First-principles data

The reaction Si-CH3 + NH3 → Si-NH2 + CH4 of one molecule with one Si-CH3 bond in hydrogenated amorphous silicon carbonitride (SiCN:H) with 39% H (modelled as Si36N22C28H54) (at one 1.86 Å bond picked for a low transition state, with the attacked Si bonded to 2 N and 2 C, and the leaving C to 3 H and 1 Si at angles of 110°, 111° and 112° to the bond, before the molecule comes) was studied in r2SCAN+rVV10 (remark: the glass is a bond-switching model), where its net atomic charge on the attacked Si (Bader) equals 2.96 e and its Bader charge on the leaving C atom equals -0.74 e. Within r2SCAN+rVV10, the reaction Si-Si + H2 → Si-H + H-Si of one molecule with one Si-Si bond in hydrogenated a-SiC containing 42 atom % H (Si₄₀C₄₄H₆₀ supercell) (at one 2.41 Å bond picked as typical, with the attacked Si bonded to 3 C and 1 Si, and the leaving Si to 3 C and 1 Si at angles of 100°, 104° and 118° to the bond, with the molecule beside it, before it reacts) (remark: the glass is a bond-switching model; other bonds change too; the molecule is no longer intact at the start) is found to have a net atomic charge on the attacked Si (Bader) of 2.72 e, a Bader charge on the leaving Si atom of 2.73 e, a q_Bader(attacking H of the molecule) of -0.70 e and a QTAIM charge of the transferred H atom of -0.76 e. Within r2SCAN+rVV10, the reaction Si-CH3 + NH3 → Si-NH2 + CH4 of one molecule with one Si-CH3 bond in p-OSG (SiCOH) with 2 CH3 per 3 Si (cell composition Si₂₇C₁₈O₄₅H₅₄) (after reaction at one Si–C bond (1.84 Å) chosen for its low-lying transition state, where the attacked Si had 3 O and 1 C neighbors and the leaving C had 3 H and 1 Si, at 109°, 112° and 112° to the bond) (remark: the glass is a bond-switching model) is found to have a net atomic charge on the attacked Si (Bader) of 3.23 e and a Bader effective charge of the N atom originating from the molecule of -1.64 e. The reaction Si-N + CH3OH → Si-OCH3 + H-N of one molecule with one Si-N bond in amorphous SiN:H network in which H makes up 20% of the atoms (Si₄₄N₆₂H₂₆ cell) (at one 1.79 Å bond picked for a low transition state, with the attacked Si bonded to 1 H and 3 N, and the leaving N to 1 H and 2 Si at angles of 119° and 126° to the bond, before the molecule comes) was studied in r2SCAN+rVV10 (remark: the glass is a bond-switching model), where its net atomic charge on the attacked Si (Bader) equals 3.00 e and its Bader charge on the leaving N atom equals -1.95 e. Within r2SCAN+rVV10, the reaction Si-N + HCl → Si-Cl + H-N of one molecule with one Si-N bond in amorphous SiOCN with 11% H (modelled as Si40O40N18C10H14) (at one 1.75 Å bond picked for a low product, with the attacked Si bonded to 2 O and 2 N, and the leaving N to 3 Si at angles of 125° and 126° to the bond, before the molecule comes) (remark: the glass is a bond-switching model) is found to have a net atomic charge on the attacked Si (Bader) of 3.18 e and a Bader charge on the leaving N atom of -2.29 e. The reaction Si-O + CH3OH → Si-OCH3 + H-O of one molecule with one Si-O bond in glassy SiO₂ (reaction product at one 1.64 Å bond chosen for a low-energy saddle point, where the attacked Si had 4 O neighbours and the leaving O had 2 Si, its other bond lying at 128° to this one) was studied in r2SCAN+rVV10 (remark: a learned potential made the glass), where its net atomic charge on the attacked Si (Bader) equals 3.26 e, its Bader charge on the leaving O atom equals -1.47 e, its Bader effective charge of the O atom originating from the molecule equals -1.40 e and its QTAIM charge of the transferred H atom equals 0.66 e.